- CoPd4B [C2/m]: DFT (r2SCAN) volume 13.3 Å3/atom
- TiNb2O6 [P42/mnm]: r²SCAN+U+rVV10 volume 11.5 Å3/atom